Computed values

## aqueous [Ru(C3H2O4)2(OH)(H2O)]²⁻, octahedral, doublet, ligand bound by 4 carboxyl O; ligand, in any protonation state: malonate
ωB97M-V/SMD//B3LYP-D4 with 12 explicit outer waters results
Σq_IAO(outer H2O): -0.44 e

## Ge–Si bond oxidation by aqueous H2O2/HF in the Ge(SiH3)3-SiH3 cluster model of SiGe, 3 extra waters included explicitly, relative to the preassociated etchant at 1 M, multistep oxidation path
r2SCAN-D4/SMD//B3LYP-D4 results
remark: this method missed its lab check; the change with temperature is unreliable; ωB97M-V's barriers for Ge and SiGe are far above those from measured etch rates
log10 of the Eyring rate constant per bond (s⁻¹) at 80 °C and 1 M preassociated etchant: -2.4

## amorphous 1:3:2 indium-gallium-zinc oxide, O atom (bonded to 1 In, 1 Ga and 2 Zn; 3.18 Å from the defect) at an O vacancy (charge +2; the missing O was bonded to 1 In and 2 Ga; nearest metals Ga at 2.4 Å, In at 2.5 Å, Ga at 2.5 Å, Zn at 2.9 Å and Zn at 3.3 Å)
r2SCAN results
remark: not checked against measurements; a learned potential made the glass; without the cell's charged background, about 0.2 eV higher per unit of positive charge; with the core hole its sign may differ
initial-state O 1s core-level shift (CLS) from the mean O binding energy in the defect-free film: 0.42 eV
O 1s binding energy shift without final-state effects, relative to the same atom in the absence of the defect: -0.21 eV

## cadmium-doped wurtzite ZnS (50% of cation sites), no applied stress, one quasirandom Zn24Cd24S48 supercell, lowest-energy route found for polarity inversion of 48 f.u., path unconstrained
r2SCAN+rVV10 results
transition-state cell volume normalised by the number of cation sites: 45.09 Å^3
c/a (TS): 1.630
calculated E_gap (at the transition state): 2.0 eV